DFT results

## B8 N5 P3 in Cm, monoclinic
SevenNet-l3i5 (machine-learned potential) results
remark: doubtful: it relaxed to a cell whose proportions differ from the given one's by over 8%
formation energy: -0.5 eV/atom

## Co2 Ni1 Si3 Ti3 in Amm2, orthorhombic, In_{Si} center (next to 4 Co, 2 Ni and 3 Ti), 16.7% In
GGA-PBEsol results
density of states within about 0.4 eV of the Fermi level: 0.705 states/eV per atom

## In4 Ni1 in Ccce, orthorhombic, (110) surface, 5.6 Å film
GGA-PBE results
work function: 4.0 eV

## tetragonal tin monoxide, 2D sheet, 3 layers
DFT-LDA results
electron affinity: 4.3 eV
experimental value: SnO (P4/nmm): electron affinity 3.8 eV (printed film about 4 nm thick, UPS)

## titanium monosilicide, (010)-oriented film, about 8 Å thick, with Mo for the outermost Ti
DFT-LDA results
density of states within about 0.2 eV of the Fermi level: 0.797 states/eV per atom
largest spin moment on one atom: 0.000 μB

## Hf1 O2 S3 Se1 Zr1, As_{O} center (next to 1 S) in a sheet, under -2% of biaxial strain in its plane, 25% As
GGA-PBE results
remark: doubtful
work function: 5.0 eV

## Al2 Co1 Cu1 in P4/mmm, tetragonal
GGA-PBEsol results
lattice constant a: 2.858 Å
lattice constant c: 5.906 Å
density: 6.074 g/cm³
mean distance to the nearest neighbour: 2.477 Å
shortest distance between two atoms: 2.451 Å

## Pt1 Zr1, (001)-oriented film, about 8 Å thick, with Si for the outermost Pt
GGA-PBEsol results
work function: 4.0 eV

## Mg1 O2 Zn1 in R-3m, rhombohedral, (10-10) surface, 5.3 Å film
MACE-MPA-0 (machine-learned potential) results
surface energy: 1.5 J/m2

## MgCo6P4 in P-6m2
r2SCAN meta-GGA results
density of states within about 0.4 eV of the Fermi level: 0.543 states/eV per atom

## Al1 N2 Sc1 in P4/mmm, tetragonal, (110) surface, 8.6 Å film
DFT-LDA results
remark: doubtful: it includes the strain energy of another functional's geometry
surface energy: 1.3 J/m2

## B1 indium monoselenide, Sb_{In} center, 1 in 16
GGA-PBEsol results
density of states within about 0.4 eV of the Fermi level: 0.446 states/eV per atom